Simulation summary

| Compound | Space group | Case | experimental value | Method | Remark | Result |
|---|---|---|---|---|---|---|
| Sc₈Te | P6̄2m | - | - | SevenNet-0 (machine-learned potential) | - | atomic volume 24 Å3/atom |
| Sc₂ZnSnO₆ | R3 | N_O (site 2 of 2), dopant: N, 8.33% | - | DFT-PBEsol | - | computed largest energy gap near the Fermi level 1.997 eV; computed energy gap between occupied and unoccupied states 0.512 eV |
| indium antimonide | - | Vac_Sb[0], 32-atom cell, In-rich growth conditions | - | DFT-PBEsol | - | defect formation energy 2.3 eV |
| zinc oxide(110) surface | F4̄3m | 6.5 Å thin film | ZnO (P63mc): electron affinity = 4.17 eV (conduction band minimum relative to vacuum) | DFT-PBE | - | CBM depth below vacuum 4.7 eV |
| Sc3InGa2N6 | Cm | - | - | DFT-r2SCAN | - | VRH shear modulus G 115.3 GPa; Young's modulus (Voigt–Reuss–Hill average) 292.4 GPa; maximum phonon frequency at Γ (simulation cell) 676.4 cm-1; Poisson's ratio (Hill) 0.268; longitudinal sound speed in the polycrystalline material 7.801 km s⁻¹; vt (polycrystal) 4.389 km s⁻¹ |
| GdYPt2Bi2 | R3m | Zr substituting for Y, 1 in 4 | - | MACE-MPA-0 (machine-learned potential) | - | substitutional energy 0.8 eV |
| α-NaFeO2-type potassium bismuth sulfide(112̄0) surface | - | 10.4 Å thin film | - | PBEsol+D3(BJ) | doubtful: it includes the strain energy of another functional's geometry | specific surface energy 0.8 J/m² |
| NaTmO₂(001) surface | I4₁/amd | 5.1 Å thin film | - | DFT-PBE | - | net magnetization 0.5 μB per atom |
| ordered PtSe₁.₇₅Te₀.₂₅ | Cm | - | - | optB88-vdW | doubtful: it includes the strain energy of another functional's geometry | heat of formation -0.3 eV/atom |
| KYS2 | R-3m | (11-20) surface, 6.1 Å film | - | PET-OMat-S (machine-learned potential) | - | specific surface energy 0.7 J/m² |
| ordered Ga₀.₈₇₅Al₀.₁₂₅N | Cm | P_N (site 2 of 6), 1 out of 24 | - | DFT-r2SCAN | - | unit-cell edge length a 10.42 Å; unit-cell parameter b 6.401 Å; lattice parameter c 7.605 Å; average nearest-neighbor distance at the 4-coordinate dopant site 2.210 Å; relative change in mean atomic volume 2.679 % |
| layered Li₂MnO₃ | C2/m | P_O (site 2 of 2), 1 out of 18 | - | DFT-r2SCAN | - | total magnetization of the cell 1 Bohr magnetons; maximum site-projected spin moment 2.525 Bohr magnetons |
| gold | - | Ag_Au, 1 out of 27 | - | DFT-PBE | - | substitutional energy -0.2 eV |
| Ga₃P₂As(100) surface | I4̄m2 | 7.8 Å thin film | - | SCAN | doubtful: it includes the strain energy of another functional's geometry | specific surface energy 0.8 J/m² |
| manganese(II) sulfide | R3̄m | Br_S, 1 out of 14 | - | DFT-PBEsol | doubtful | total magnetization of the cell 0.002 Bohr magnetons; maximum site-projected spin moment 4.453 Bohr magnetons |
| gamma-TaNO | - | - | - | DFT-PBEsol | doubtful | mh* (harmonic average over directions) 1.076 m₀ |